DFT-HSE06 run on MnSe4V (P2/m) finished: D(E) averaged from about 0.4 eV below to about 0.4 eV above EF = 0.249 states/eV per atom, spin polarization near the Fermi level = 56.79 %, maximum spin magnetic moment on a single atom = 3.699 μ_B
DFT-PBEsol run on AlCuSm2 (P4/mmm) finished: D(E) averaged from about 0.4 eV below to about 0.4 eV above EF = 3.785 states/eV per atom, spin polarization near the Fermi level = 82.94 %, maximum spin magnetic moment on a single atom = 5.575 μ_B
TM run on Ta10MoW (C2/m), +0.75% biaxial strain in the (001) plane finished: D(E) averaged from about 0.4 eV below to about 0.4 eV above EF = 1.144 states/eV per atom
DFT-PBEsol run on Cd2C (Fm-3m) finished: D(E) averaged from about 0.4 eV below to about 0.4 eV above EF = 0.138 states/eV per atom, highest Γ-point phonon frequency of the simulation cell = 374.5 cm⁻¹